Calculated properties

formula; symmetry; case; theory; remark; result
the gas-phase ligand exchange Si(CH3)4 + GeH4 → SiH(CH3)3 + GeH3CH3; -; -; transition-state theory with Eckart tunneling on PBE0-D3(BJ)//ωB97X-D3(BJ); not checked against measurements; "log10 k_HPL at 100 °C (k in cm³/molecule/s) -58.9; log10 k_HPL at 200 °C (k in cm³/molecule/s) -49.1; log10 k_HPL at 300 °C (k in cm³/molecule/s) -42.8; log10 k_HPL at 400 °C (k in cm³/molecule/s) -38.3"
Zn interface diffusion at the Cu(111) ∥ α-quartz SiO2(0001) CSL interface (O-terminated); -; matched at 4:1 surface cells, rotated by 0°, SiO2 strained by 2.8% and 2.8%; r2SCAN; "this method missed its lab check; an idealized interface; may depend on the cell's width"; "activation energy for migration of the Zn interstitial or interstitialcy along [-101] 0.78 eV; activation energy for migration of the Zn interstitial or interstitialcy along [1-21] 0.78 eV"
transition state 2 in the aqueous-phase scission of the Ge-Si bond of Ge(OH)3-SiH3, a cluster model of SiGe, by the OH⁻ anion accompanied by N(CH3)4⁺; -; "3 further explicit waters, etchant at 1 mol/L, its parts already together, associative path; at this point: Ge-Si breaks"; B3LYP-D4/C-PCM; -; "Ge–Si(leaving group) distance 3.610 Å; magnitude of the imaginary vibrational frequency 49 cm^-1"
aqueous conversion of [Mg(SO4)(OH)(H2O)4]⁻ (octahedral, singlet, ligand bound by 1 sulfuryl O) to [Mg(SO4)(OH)(H2O)3]⁻ (trigonal bipyramidal, singlet, ligand bound by 1 sulfuryl O); -; "balanced by liquid water; ligand, in any protonation state: sulfate"; ωB97M-V/SMD//B3LYP-D4 with 12 explicit outer waters and a learned potential's vibrations; "not checked against measurements; unsure by about 10 kJ/mol"; standard ΔG at 25 °C 38.0 kJ mol⁻¹
monoclinic Ga2O3; -; defect pair of a nitrogen atom occupying an oxygen lattice site and a native gallium interstitial, charge +1, spin 1/2, on the O site with 3 Ga at a mean 1.87 Å, about Cs symmetry, nucleus: O with 4 Ga at 1.95 to 2.06 Å, 1.95 Å from the atom with the most spin, mean of 2 alike; HSE06; this charge is never the stable one; "¹⁷O A-tensor eigenvalue of smallest magnitude -66.8 MHz; principal component of A(¹⁷O) with the second-largest magnitude -66.9 MHz; largest-magnitude principal value of the ¹⁷O hyperfine tensor -101 MHz; core spin-polarisation contribution to A_iso(¹⁷O) 8.26 MHz"
AlRh; Pm-3m; platinum atom occupying an aluminum lattice site; r2SCAN; not checked against measurements; defect formation energy of dissolved Pt, chemical potentials fixed by bulk Pt and bulk Al 2.36 eV
the reaction SiH3CH3* → SiH2CH3* + H* on Si-terminated Mo3Si(110) precovered with 17.7 F per nm²; -; 1.35 nm² cell; rev-vdW-DF2; "not checked against measurements; the surface itself rearranges; the layer rearranges into a higher form than its reference, and a lower one may exist; an adsorbed state may be short-lived"; ΔE of reaction with adsorbates at infinite separation 1.55 eV
β-Si3N4(0001) with 6.0 NH2 and 6.0 NH per nm²; -; "reaction N-AlCl2* + NH3 + NH3 → N-AlCl(NH2)* + NH3·HCl (co-reactant's ligand exchange; following N-H* + AlCl3 → N-AlCl2* + HCl; the grafted Al is bonded to one N and two NH2 of the surface), 1.50 nm² cell"; ωB97M-V//r2SCAN+rVV10; "r2SCAN+rVV10 missed its lab check on barriers; other bonds change too; the saddle covers only part of the step"; "ΔE‡ (from an intermediate) 0.59 eV; apparent activation energy (TS relative to the separated reactants) -0.34 eV; Ea,rev (from an intermediate) 0.61 eV"
monoclinic HfO2; -; defect pair of a lutetium atom occupying a hafnium lattice site and a titanium atom occupying a hafnium lattice site, charge +1, spin 1, about C1 symmetry, nucleus: O with 2 Hf at 2.13 to 2.21 Å and 1 Lu at 2.30 Å, 5.09 Å from the atom with the most spin; HSE06; -; "isotropic hyperfine interaction with the oxygen-17 nucleus -22.9 MHz; ¹⁷O anisotropic hfi parameter (A∥ − a)/2 -59.7 MHz; eQV_zz/h at the ¹⁷O nucleus -14.0 MHz; quadrupole asymmetry parameter 0.27; integrated spin magnetization in the atom's Voronoi volume 0.802 electrons; atomic s spin population ρs (PAW sphere) 0.012 electrons"
otherwise Cl-covered Ge(001) with a (2×1) reconstruction; -; reaction BCl3(g) → BCl2* + Cl* (dissociative adsorption) at the two atoms of one dimer (bare Ge and bare Ge), 2.56 nm² cell; r2SCAN+rVV10; not checked against measurements; "ΔE_ads before reaction (negative if bound) -0.56 eV; reaction energy from separated reactants to product -1.22 eV"
Zn7MgSe8; F-43m; lithium atom occupying a zinc lattice site, an ordered alloy, on the 4b site with 4 Se neighbours at a mean 2.47 Å; DD-RSH-CAM; "a further charge may be stable; this method missed its lab check"; "upper limit of the stable charge-state range 1 e; lowest charge state that is stable -1 e"
cation–anion co-doped tetragonal Hf0.5Zr0.5O2 (P42/nmc) with Sc on 3.12% of cation sites and F on 1.56% of anion sites; -; stress-free, one quasi-random Zr16Hf15ScO63F cell; PBEsol; the same calculation in r2SCAN+rVV10 missed its lab check; energy relative to the polar orthorhombic Pca2_1 phase 53.4 meV per formula unit
theta-Al2O3; C2/m; defect pair of a hafnium atom occupying an aluminum lattice site and hydrogen at an interstitial site, charge +1, spin 1/2, on the Al site with 6 O at a mean 1.93 Å, about Cs symmetry, nucleus: O with 1 H at 1.09 Å and 3 Al at 1.83 to 2.01 Å, 1.09 Å from the atom with the most spin; HSE06; this charge is never the stable one; "¹⁷O A-tensor eigenvalue of smallest magnitude -145 MHz; principal component of A(¹⁷O) with the second-largest magnitude -145 MHz; largest-magnitude principal value of the ¹⁷O hyperfine tensor -207 MHz; core spin-polarisation contribution to A_iso(¹⁷O) 15.0 MHz"
SiO2 layer on the (110) surface of silicon; -; "O atom (bonded to 1 B at 1.35 Å and 1 Si at 1.60 Å with an angle of 151°; bonded to the added B; 4.2 Å into the amorphous SiO2 from the interface) at a Si dangling bond (backed by three O) with B in place of the Si (charge 0; 4.1 Å into the amorphous SiO2 from the interface) in a stack"; HSE06 ΔSCF; "atoms' shifts narrowly missed their lab check; one small model of the interface"; O 1s BE shift (reference: mean peak position inside the amorphous SiO2, defect absent) 0.01 eV
2H-MoS2; P6_3/mmc; defect pair of a nitrogen atom occupying a sulfur lattice site and a vacant sulfur site, 2H polytype, at the measured lattice, charge -1, C3v symmetry; RPBE; -; mean N–Mo distance (defect N to 3 Mo neighbours) 1.947 Å
gaseous GeMe3(Me-amd); -; name: (N,N'-dimethylacetamidinato)trimethylgermane; binary-encounter-Bethe (BEB) theory on Hartree-Fock orbitals with an ωB97M-V threshold; this method missed its lab check; maximum total electron ionization cross section σ_max 26.4 Å²